Compound, Symmetry, System, Theory, Density of states within about 0.4 eV of the Fermi energy [states/eV per atom], Spin polarisation near the Fermi level [%], Highest spin magnetic moment among all atomic sites [μ_B]
Na2LiFeH6, P-3m1, spins parallel, MS-PBEl, 0.271, -100, 1.089